First-principles data

Task: estimate the PBEsol result for GeSi12C (R3m) (+1% biaxial strain in the (0001) plane).
Answer: V/N 19 Å^3/atom